[BEEF-vdW] CoRhNi2Cu3 in P2_1/m, no. 11 (remark: doubtful: it includes the strain energy of another functional's geometry): E_mix (ref. Co2Ni2Cu3 and Rh2Ni2Cu3, both R-3m) = -2.042 meV/atom